DFT results

| Formula | System | Method | Result |
|---|---|---|---|
| an intermediate of the gas-phase ligand exchange Rh(EtCp)(cod) + AlCl3 → Rh(cod)Cl + Al(EtCp)Cl2 | singlet, with both the old and the new bonds; cod: 1,5-cyclooctadiene | ωB97X-D3(BJ) | d(Al–C) for the bond formed by the reaction 2.02 Å; Al-C Mayer bond order (bond formed by the reaction) 0.94 |
| gas-phase TS for protolytic formation of AlH(OH)₂ from AlH(CH₃)(OH) and H₂O with release of CH₄ | singlet path | ωB97X-D3(BJ) | d(Al–C) of the breaking bond 2.11 Å; Mayer bond order of the breaking Al–C bond 0.68; d(H–O) of the breaking bond 1.19 Å; Mayer bond order of the breaking H–O bond 0.49; Al-O distance (forming bond) 1.87 Å; Mayer bond order of the developing aluminum–oxygen bond 0.67 |